amorphous InGaZnO4, O atom (bonded to 1 Ga and 2 Zn; 2.69 Å from the defect) at interstitial H (charge -1; as a hydroxyl; nearest metals Zn at 2.6 Å, Zn at 2.7 Å, In at 2.7 Å, In at 2.9 Å and Zn at 3.4 Å); DFT-r2SCAN (remark: not checked against measurements; a learned potential made the glass; it may ionize in a larger cell; metals trap two of the electrons, and in HSE06 such forms are almost never as stable as charge +1; without the cell's charged background, about 0.2 eV higher per unit of positive charge; with the core hole its sign may differ); O 1s XPS binding energy shift (initial-state approximation) referenced to the mean of all O sites in the defect-free film: 0.36 eV; initial-state O 1s core-level shift (CLS) from the same atom's binding energy in the pristine structure: -0.07 eV